compound; symmetry; method; result
tetragonal Mn1 Zn3 Zr4; P4/mmm; r2SCAN; average spin moment ms per Mn site including the moments it induces 1.8 μB
rhombohedral Cu1 Ni2 Sr1; R-3m; r2SCAN; average spin moment ms per Ni site including the moments it induces 0.20 μB